[PBEsol on r2SCAN geometries] substitutional B on the Ta site in amorphous Ta₄N₅, mean over sites (remark: not checked against measurements; a learned potential made the glass): E_f of the substitutional defect relative to bulk B and bulk Ta = 1.51 eV
[r2SCAN+rVV10] Pca2_1 HfO₂ (010) slab in vacuum (6 cation layers), polar axis c, at -3% biaxial strain, bare (remark: not checked against measurements): layer-averaged bond length for cation layer 1 (layer 1 outermost, both faces averaged) = 2.050 Å, layer-averaged bond length for cation layer 2 (layer 1 outermost, both faces averaged) = 2.084 Å, layer-averaged bond length for cation layer 3 (layer 1 outermost, both faces averaged) = 2.113 Å
[r²SCAN] 4H-SiC (P63mc), Cd on Si's site, on the hexagonal site of Si, net spin 1 μB at charge -1 and 0 μB at charge -2 (remark: such energies were too low in their lab check): vertical transition energy for radiative electron capture, initial charge state -1 = 1.19 eV, vertical optical ionization energy, electron to the conduction band, initial charge state -2 = 1.68 eV, E_em^vert (h⁺ capture, initial q = -2) = 0.93 eV, vertical optical ionization energy, hole to the valence band, initial charge state -1 = 1.42 eV
[PBE0-D3(BJ)] gaseous TeMe(CF3): minimum Te-C distance from the central atom to a ligand = 2.133 Å, upper end of the range of central Te to ligand C distances = 2.167 Å, central Te atomic charge from intrinsic atomic orbitals = 0.31 e, net Bader charge on the Te center = 0.52 e
[r²SCAN] wurtzite AlN co-doped with Zn (16.7% of cation sites) and V (8.33% of cation sites), stress-free, one quasi-random Al36Zn8V4N48 cell (remark: the gap is narrow, which makes responses unsure): static dielectric constant in the c-plane, strain-clamped = 9.73, static relative permittivity ε_r along c at constant strain = 11.60
[r2SCAN ΔSCF on r2SCAN+rVV10 geometries] bare Mo(110), surface Mo atom (bonded to 10 Mo, and to C of the adsorbate; 0.1 Å above the adsorbate-free surface's top heavy atom; one of 2 alike) beside intact adsorbed C2H4, coverage 0.89 per nm² (remark: at best metastable, as a reacted form is lower): binding energy E_b of the molybdenum 3d5/2 level with respect to the Fermi energy after calibration to one experimental line = 227.78 eV, Mo 3d5/2 binding energy shift relative to the substrate peak = -0.11 eV, initial-state contribution to the Mo 3d5/2 core-level shift relative to the substrate peak = 0.01 eV, screening component of the substrate-referenced molybdenum 3d5/2 binding-energy shift = -0.12 eV
[ωB97X-D3(BJ)] gaseous InMe(nPr)⁻, singlet, anion of: methyl(propyl)indium: shortest In–C bond length (central atom to ligand) = 2.291 Å, longest In–C distance from the central atom to a ligand = 2.298 Å, θ_C-In-C = 94 deg
[r2SCAN+rVV10] wurtzite Al₀.₇₅Sc₀.₂₅N with C and O substituting for 2.08% and 2.08% of the anions, respectively, stress-free, one quasi-random Al36Sc12CN46O cell: mean Z*_⊥(O), perpendicular to c = -2.33 e, mean Born effective charge of oxygen parallel to the c axis = -2.49 e, mean Z*_⊥(C), perpendicular to c = -2.53 e, mean Born effective charge of carbon parallel to the c axis = -3.61 e
[transition-state theory on HSE06-D3(BJ)//r2SCAN+rVV10] OH-terminated amorphous SiO₂ (4.1 OH nm⁻²), reaction [C4H10O2Si]H* + MoCl5 → [C4H10O2Si]MoCl4* + HCl at a full inhibitor layer of butyltrihydroxysilane (bound by Si(nBu)(OH)3 + H* → SiC4H11O2* + H2O; 2.8 per nm²), 1.45 nm² cell, gas at 10 Pa (remark: not checked against measurements; an unconfirmed saddle; one patch of a glass that a learned potential made; the slab has a lower form; with estimated vibrations): k_B T² d ln k/dT for the reaction from the adsorbed state at 400 °C = 1.07 eV, lg(k/s⁻¹) for the reaction starting from the adsorbed state, 400 °C = 5.2, lg(k_rev/s⁻¹), T = 400 °C = 7.3, decadic logarithm of the reaction probability per incident molecule at 400 °C = -3.8
[PBE0-D3(BJ)//ωB97X-D3(BJ)] gas-phase reaction HF + Si(CH3)(OSiH3)3 → CH4 + SiF(OSiH3)3, second reactant: a molecular model of a methyl; surface modeled: a low-k organosilicate (remark: not checked against measurements): 298 K reaction enthalpy = -136.7 kJ mol⁻¹
[r²SCAN] non-crystalline InGaZnO₄, O atom (bonded to 1 In, 1 Ga and 1 Zn; to 2 In, 1 Ga and 1 Zn without the defect; 1.97 Å from the defect) at an O vacancy (charge +2; the missing O was bonded to 1 In, 1 Ga and 2 Zn; nearest metals Zn at 1.9 Å, Ga at 2.4 Å, Zn at 2.5 Å, In at 2.6 Å and Ga at 3.4 Å) (remark: not checked against measurements; a learned potential made the glass; includes a lasting rearrangement of the glass; without the cell's charged background, about 0.2 eV higher per unit of positive charge; with the core hole its sign may differ): initial-state O 1s core-level binding energy shift relative to the O average in the defect-free film = 0.30 eV, O 1s binding energy shift in the initial-state approximation, relative to the same atom without the defect = -0.47 eV
[r2SCAN+rVV10//rev-vdW-DF2] β-I₂Pt (remark: not checked against measurements): Gibbs free energy of formation at 200 °C from solid Pt and I2 gas at 1 bar (harmonic approximation) = -0.166 eV per atom, Gibbs free energy of formation at 300 °C from solid Pt and I2 gas at 1 bar (harmonic approximation) = -0.113 eV per atom, Gibbs free energy of formation at 400 °C from solid Pt and I2 gas at 1 bar (harmonic approximation) = -0.061 eV per atom
[one-shot HSE06 on r2SCAN+rVV10 orbitals and geometries] free-standing (001)-cut membrane of rutile-structured SnO₂ (P42/mnm) comprising 7 cationic layers, bare (remark: not checked against measurements; a one-shot gap may be too wide; the k-mesh can miss a band edge): E_vac − E_CBM averaged over both faces = 5.29 eV, calculated electronic band gap (counting any surface states) = 2.27 eV
[LDA] polar orthorhombic (Pca21) HfO2 with Zr on 75% of the cation sites, with the dopants filling adjacent cation planes in turn, normal to the polar phase's a axis, stress-free, Zr24Hf8O64 cell, single domain, axis 1 the long one and 3 along the polarization as counted from fluorite (remark: not checked against measurements): d33 = -3.2 pm/V, d31 = -0.9 pm/V, d32 = -2.6 pm/V, d15 = -1.9 pm/V, d24 = 8.4 pm/V, effective thin-film piezoelectric constant d33,f, clamped in plane, along c = -4.48 pm/V
[ωB97M-V on a saddle from the learned potential OrbMol-v2] the gas-phase protolysis IrF6 + HCl → IrClF5 + HF (remark: not checked against measurements; DFT didn't confirm this saddle; strong spin-orbit coupling is left out): transition-state electronic energy relative to the separated reactants (quartet path, step 1 of 2) = 26.9 kJ/mol
[ωB97M-V with measured sublimation enthalpies and rev-vdW-DF2's formation energy of the solid] reaction Ru(acac)2(CO)2(g) + SiH3CH3(g) → RuSi(s) + 7/5 CH2CCCCH2(g) + 6 CO(g) + 36/5 H2(g), acac: acetylacetonate (remark: this method missed its lab check): change in enthalpy on reaction, ΔH, at 298 K = 10.35 eV